First-principles data

Calculations on the gas-phase insertion Si(CH3)3(N(CH3)2) + SiHCl → CH3N(CH3)Si(CH3)2SiHClCH3 with ωB97X-D3(BJ) yield a reaction entropy at 298 K and 1 bar of -168.7 J/(mol K) and a zero-point contribution to the reaction enthalpy of 11.1 kJ/mol.
Calculations on the gas-phase addition WOF4 + SiH3N(CH3)2 → W(N(CH3)2)(SiH3O)F4 with ωB97X-D3(BJ) (ωB97X-V for some structures) yield a reaction entropy at 298 K and 1 bar of -145.0 J/(mol K) and a zero-point contribution to the reaction enthalpy of 2.3 kJ/mol.
Calculations on gas-phase protolytic ligand exchange between TaBr5 and (CH3)2NNH2 forming Ta(CH3N(CH3)NH)Br4 and HBr with ωB97X-D3(BJ) yield a reaction entropy at 298 K and 1 bar of -23.5 J/(mol K) and a zero-point contribution to the reaction enthalpy of -12.2 kJ/mol.
With ωB97X-D3(BJ), we obtain for the gas-phase ligand exchange BHBr2 + BH3 → BH2Br + BH2Br a reaction entropy at 298 K and 1 bar of 12.4 J/(mol K) and a zero-point contribution to the reaction enthalpy of 3.2 kJ/mol.
With ωB97X-D3(BJ), we obtain for the gas-phase silylation Pt(MeCp)(CH3)3 + Si2Cl6 → Pt(SiCl3)(MeCp)(CH3)2 + SiCl3CH3 a reaction entropy at 298 K and 1 bar of -3.6 J/(mol K) and a zero-point contribution to the reaction enthalpy of 1.8 kJ/mol.
With ωB97X-D3(BJ), we obtain for the gas-phase formation of Al(CH3)2(PH2) and HCl from Al(CH3)2Cl and PH3 by protonolysis a reaction entropy at 298 K and 1 bar of 4.8 J/(mol K) and a zero-point contribution to the reaction enthalpy of -4.3 kJ/mol.
Calculations on the vapor-phase ligand metathesis of Al(CH3)2Cl with SiH(CH3)3 giving AlH(CH3)Cl and Si(CH3)4 with ωB97X-D3(BJ) yield a reaction entropy at 298 K and 1 bar of -18.1 J/(mol K) and a zero-point contribution to the reaction enthalpy of -1.1 kJ/mol.
With ωB97X-D3(BJ), we obtain for the vapor-phase ligand metathesis of TaH2Cl3 with SiH4 giving TaH3Cl2 and SiH3Cl a reaction entropy at 298 K and 1 bar of 21.8 J/(mol K) and a zero-point contribution to the reaction enthalpy of -0.9 kJ/mol.
With ωB97X-D3(BJ), we obtain for the gas-phase formation of AlH3 and CH4 from AlH2(CH3) and H2 by protonolysis a reaction entropy at 298 K and 1 bar of -7.2 J/(mol K) and a zero-point contribution to the reaction enthalpy of 13.7 kJ/mol.
Calculations on the gas-phase ligand exchange NbH3Cp2 + Al(CH3)3 → NbH3(CH3)Cp + Al(CH3)2Cp with ωB97X-D3(BJ) yield a reaction entropy at 298 K and 1 bar of 45.2 J/(mol K) and a zero-point contribution to the reaction enthalpy of -10.9 kJ/mol.
With ωB97X-D3(BJ), we obtain for the gas-phase oxidative addition Rh(EtCp) + CH4 → RhH(EtCp)(CH3) a reaction entropy at 298 K and 1 bar of -157.3 J/(mol K) and a zero-point contribution to the reaction enthalpy of 1.8 kJ/mol.
Calculations on the gas-phase protolysis Sc(N(CH3)2)3 + HCOOH → Sc(N(CH3)2)2(HCOO) + HN(CH3)2 with ωB97X-D3(BJ) yield a reaction entropy at 298 K and 1 bar of 0.6 J/(mol K) and a zero-point contribution to the reaction enthalpy of 3.8 kJ/mol.